According to DFT (r2SCAN), CaWSe2O2 in I41 has an electron band mass of 0.80 m_e.

At the DFT (PBEsol) level, Fr2LiTl3Cl6 (francium lithium thallium chloride) in Amm2 shows an electron band mass of 0.55 m_e.

At the DFT (PBEsol) level, Zn5STe4 in Imm2 shows an electron band mass of 0.10 m_e.

At the SCAN+rVV10 level, CdSnGeO4 in Pmc21 shows an electron band mass of 1.56 m_e.

According to DFT (r2SCAN), CsSnSb in P3m1 has an electron band mass of 0.45 m_e.

According to DFT (PBEsol), YInO2S in P4mm has an electron band mass of 0.24 m_e.

According to r2SCAN+D3(BJ), CdInGaSe2Te2 in C2 has an electron band mass of 0.16 m_e.

According to DFT (r2SCAN), LiSc2TaO6 in R3 (remark: doubtful) has an electron band mass of 3.17 m_e.

At the vdW-DF3-opt2 level, CuAgB2O4 in C2 shows an electron band mass of 0.85 m_e.

At the GLLB-SC level, B4As3P in P-43m shows an electron band mass of 0.30 m_e.

At the DFT (PBEsol) level, Al2PTaO8 in Cmmm (remark: doubtful) shows an electron band mass of 0.88 m_e.

At the DFT (r2SCAN) level, RbAgMgCl4 (rubidium silver magnesium chloride) in I4mm shows an electron band mass of 0.57 m_e.

According to hybrid DFT (HSE06), LiCuHgSiS4 in I-4 has an electron band mass of 0.25 m_e.

According to PBEsol+U, ZnSiN2 in R3m has an electron band mass of 0.26 m_e.

According to PBEsol+D3(BJ), CsHI2 in I4/mcm has an electron band mass of 0.68 m_e.

At the TASK level, SrTiF6 (strontium titanium fluoride) in R-3m (remark: doubtful) shows an electron band mass of 6.79 m_e.

At the SCAN+rVV10 level, K2CaCdP2 (potassium calcium cadmium phosphide) in P-4m2 shows an electron band mass of 0.18 m_e.

According to DFT (PBEsol), GaSc2In2N5 in C2/m (remark: doubtful) has an electron band mass of 0.18 m_e.

According to DFT (PBEsol), In2Al2PSb2As in Pmm2 (remark: doubtful: the gap is so narrow that the bands may be inverted) has an electron band mass of 0.05 m_e.

At the DFT (r2SCAN) level, Mg2Hg3Zn3Te8 (magnesium mercury zinc telluride) in P3m1 shows an electron band mass of 0.07 m_e.

At the hybrid DFT (HSE06) level, CsLiPdF6 (cesium lithium palladium fluoride) in P312 shows an electron band mass of 4.48 m_e.

At the DFT (r2SCAN) level, NaRhTe2 (sodium rhodium telluride) in R-3m (remark: doubtful) shows an electron band mass of 0.41 m_e.

At the GLLB-SC level, SrCaNI in P-6m2 shows an electron band mass of 0.31 m_e.

At the BLYP level, LuCuO2 (lutetium copper oxide) in R-3m shows an electron band mass of 0.59 m_e.

At the DFT (PBEsol) level, Cs2K2OCl2 in I4/mmm shows an electron band mass of 0.41 m_e.

At the MS0 level, HgPbS in P3m1 shows an electron band mass of 0.23 m_e.

According to AK13, Al7NAs6 in R3 has an electron band mass of 0.40 m_e.

According to hybrid DFT (HSE06), Lu2Ge2O7 in C2/m has an electron band mass of 0.40 m_e.

At the DFT (PBEsol) level, GaAl4As5 in I-4m2 (remark: doubtful) shows an electron band mass of 0.32 m_e.

At the mBJ level, Cu2InAlO4 in P2/m shows an electron band mass of 0.64 m_e.

According to rVV10, HfTiN2Br2 in P2/m has an electron band mass of 1.39 m_e.

According to r2SCAN-L, Mg2ZnCdSe4 (magnesium zinc cadmium selenide) in Cm has an electron band mass of 0.17 m_e.